First-principles data

DFT-r2SCAN run on Ba3Rh2RuO9 (space group R3m) finished: mean atomic volume = 14 Å³/atom
r2SCAN + spin-orbit coupling run on orthorhombic Ca2SrTe3 (space group Immm), free carriers (electrons) finished: S (600 K, doping 1e+18 cm⁻³) = -575 μV K⁻¹, S (600 K, doping 1e+19 cm⁻³) = -378 μV K⁻¹, S (600 K, doping 1e+20 cm⁻³) = -189 μV K⁻¹, S (600 K, doping 1e+21 cm⁻³) = -59 μV K⁻¹
r2SCAN+rVV10 run on rhombohedral thallium bismuth sulfide (TlBiS2) (space group R-3m), at T = 300 K finished: median mean free path Λ of thermal energy carriers = 4.1 nm, median group speed of heat-conducting phonon modes = 1.6 km s⁻¹, median lifetime of heat-carrying phonons = 4.2 ps
DFT-r2SCAN run on Ga2(SeO3)3 (space group P63/m), at 600 K finished: lattice thermal conductivity (kL) = 2.7 W m-1 K-1, isotopically pure κph = 2.7 W m-1 K-1, lattice thermal conductivity of a polycrystal with 100 nm grains = 2.0 W m-1 K-1, lattice thermal diffusivity = 1.2 mm²/s, constant-volume volumetric heat capacity ρc_v = 2.14 MJ/(m³ K), heat-capacity-weighted anharmonic linewidth-to-frequency ratio in percent = 4.7
DFT-r2SCAN run on monoclinic F7GeY (space group P2_1) (remark: without LO-TO splitting) finished: highest phonon wavenumber at q = 0 (without LO–TO splitting) = 682 cm⁻¹
r2SCAN+rVV10 run on tetragonal Cu2MoSe4 (space group I-42m), at T = 600 K finished: phonon frequency below which 50% of the heat is carried for a grain size of 100 nm = 48 cm⁻¹, phonon frequency below which 90% of the heat is carried for a grain size of 100 nm = 99 cm⁻¹
r2SCAN + spin-orbit coupling run on monoclinic BaGeO5Ti (space group C2/c), free carriers (electrons) finished: maximum power factor divided by relaxation time at 300 K = 11 ×10¹⁰ W/(m K² s), maximum power factor divided by relaxation time at 600 K = 22 ×10¹⁰ W/(m K² s), maximum power factor divided by relaxation time at 900 K = 31 ×10¹⁰ W/(m K² s)
DFT-r2SCAN run on orthorhombic O8RhSr4Ta (space group Cmmm) finished: optical permittivity ε_opt = 4.64, ionic permittivity = 13.5, refractive index = 2.15, birefringence Δn = 0.074, optical reflectivity at photon energies below Eg = 0.134, electronic dipole polarizability = 25.8 Å³ per formula unit